Calculated properties

According to rev-vdW-DF2//r2SCAN+rVV10, the reaction 1/2 S2(g) → S(surface) on S/Ge(100), coverage 12.5 S nm⁻², adsorbed on the clean p(2×2) buckled-dimer reconstruction (surface unit cell of 1.28 nm²) (remark: r2SCAN+rVV10 missed its lab check on metals; a rebuilt layer, which a real surface needn't reach) has an integral reaction energy at this coverage, averaged from zero coverage of -1.45 eV and a coverage-averaged reaction energy, 9.4 nm⁻² → this coverage of -1.11 eV.